Calculated properties

reduced-density amorphous InGaZnO4 (ρ = 5.53 g cm⁻³), Ga atom (bonded to 5 O; 3.92 Å from the defect) at an O vacancy (charge 0; the missing O was bonded to 3 In and 1 Ga; nearest metals In at 1.7 Å, Ga at 1.8 Å, In at 2.4 Å, In at 2.6 Å and Zn at 3.3 Å) by DFT (r2SCAN) (remark: such values missed their lab check; a learned potential made the glass) → ⁷¹Ga C_Q 14.1 MHz, η (EFG) 0.75
Ga2O3 in the amorphous phase, Ga atom (bonded to 5 O at 1.81 to 2.09 Å), non-defective cell, melt-quench realization 3 by DFT (r2SCAN) (remark: such values missed their lab check; a learned potential made the glass) → ⁷¹Ga C_Q -23.6 MHz, η (EFG) 0.47